Compound	Space group	System	Functional	Remark	Calculated band gap [eV]	measured
Pb3Sn3S2Se4	P-3m1	(10-10) surface, 3.6 Å film	vdW-DF3-opt1	-	0.70	-
(010) NiCoW2 surface	C2/m	film thickness 4.2 Å	HSE06	-	0.00	-
Pd2NiAu	R-3m	(11-20) surface, 6.9 Å film	HSE12s	-	0.00	-
NbMo	P4/nmm	(100) surface, 9.0 Å film	HSE06	-	0.00	-
InAlP2	I-42d	(110) surface, 6.0 Å film	GW (G0W0 from r2SCAN)	-	2.03	Al0.5In0.5P (alloy, F-43m): smallest direct gap 2.61 eV (film, 6e+17 carriers per cm³, p-type cladding layer in laser structure, photoreflectance)
(101) Au4RhY5 surface	P4/mmm	film thickness 10.3 Å	HSE06	-	0.00	-
SrCaPtAl	R3m	(11-20) surface, 6.5 Å film	HSE06	-	0.00	-
Ti3MgO6	R-3	-	r2SCAN-L	-	0.41	-
BiLaK2Se4	P2/m	-	HSE06	-	2.44	-
(11-20) Al4Pt2Ru surface	R-3m	film thickness 10.5 Å	HSE12s+SOC	-	0.00	-
Pt5PdCu6	P2/m	-	LDA	-	0.00	-
Cu8Au5Pd	Cmmm	-	r²SCAN	-	0.00	-
PtTe	-	thin (101)-oriented layer, t ≈ 14 Å, outermost Te atoms replaced with S	SOGGA	doubtful: the gap is so narrow that the bands may be crossed or inverted	0.08	-
Th2K3Rb5Se8	P1	-	PBEsol	-	1.83	-
(110) SnAgMg surface	I4/mmm	film thickness 6.8 Å	LDA	-	0.00	-
InAl3Ga4As6Sb2	Cm	-	PBEsol+D3(BJ)	-	0.29	-